First-principles data

Crystal & Symmetry & Case & Functional & Result \\
\hline
dirubidium manganese tetrachloride & I4/mmm & (110) surface plane, top layer half a layer of Cl, then Rb2MnCl2 & r2SCAN+U+rVV10 & m_loc of the uppermost Mn sites 4.36 μ_B \\
double perovskite barium gadolinium niobate & I4/m & (100) surface plane, top layer O, then O and Ba2GdNbO2 & r2SCAN & m_loc of the uppermost Gd sites 6.75 μ_B \\
NiGa2O4 & P4122 & (100) surface, ending in half a plane of O over half a plane of Ga2O2 and NiGa3O4 & r2SCAN+U & m_loc of the uppermost Ni sites 1.65 μ_B \\
Fe2InO4 (iron indium oxide) & P2/c & (20-1) surface plane, top layer O, then Fe, O, O, In, O, Fe and O & r2SCAN & m_loc of the uppermost Fe sites 3.48 μ_B \\
Ba2RuF8 (barium ruthenium fluoride) & C2/m & (110) surface plane, top layer F, then Ba & r2SCAN & m_loc of the uppermost Ru sites 1.14 μ_B \\
berthierite (FeSb2S4) & Pnma & (001) surface plane, top layer S, then S and Fe & r2SCAN & m_loc of the uppermost Fe sites 3.30 μ_B \\
strontium cobalt tungstate & P-1 & (001) surface plane, top layer half a layer of Co, then O & r2SCAN+U & m_loc of the uppermost Co sites 2.34 μ_B \\
intermetallic FePt4 & I4/m & (121) surface plane, top layer FePt4, then FePt4 & r2SCAN & m_loc of the uppermost Pt sites 0.32 μ_B; m_loc of the uppermost Fe sites 3.56 μ_B \\
MgCoGe & P4/nmm & (001) surface, ending in Mg over Ge & r2SCAN & m_loc of the uppermost Co sites 0.45 μ_B \\
TiCrAs2 (titanium chromium arsenide) & P-3m1 & (0001) surface plane, top layer half a layer of Cr, then As & r2SCAN & m_loc of the uppermost Cr sites 3.55 μ_B \\
intermetallic Fe2VGa & Fm-3m & (110) surface plane, top layer Fe2VGa, then Fe2VGa & r2SCAN & m_loc of the uppermost Fe sites 2.69 μ_B \\
L10 FeNi & - & (101) surface plane, top layer FeNi, then FeNi & r2SCAN & m_loc of the uppermost Fe sites 3.12 μ_B; m_loc of the uppermost Ni sites 0.81 μ_B \\